DFT results

compound; space group; functional; remark; ΔEf [eV atom⁻¹]; measured
In3 La4 Ni1; Pmm2; DFT (r2SCAN); -; -0.48; -
YIrP; P-62m; DFT (r2SCAN); -; -1.24; -
Ca2 S3 Y1; P-3m1; TPSS; doubtful: it includes the strain energy of another functional's geometry; -2.22; -
In1 Mg2 Ta1; P4/mmm; r²SCAN+SOC; -; 0.14; -
Al2 Sc1; P6/mmm; DFT-LDA; -; -0.50; Al2 Sc1 (Fd-3m): formation enthalpy -141.6 kJ/mol (reaction calorimetry)
La1 N2; I4/mmm; r²SCAN+D4; -; -1.06; -
Ni1 V1; P2/m; r²SCAN+rVV10; -; -0.17; -
Co1 La3 Sn1; Pm-3m; DFT (PBEsol); -; -0.45; -
B2 In1 Ti2; Cmmm; DFT (PBEsol); -; -0.70; -
H6 Ru1 Sr1 Zn1; R3m; hybrid DFT (HSE06); -; -0.37; -
VRuIrGa; F-43m; hybrid DFT (HSE06); -; -0.66; -
F6 Li1 Rb1 Zr1; P312; PET-MAD-S 1.6 (machine-learned potential); -; -3.69; -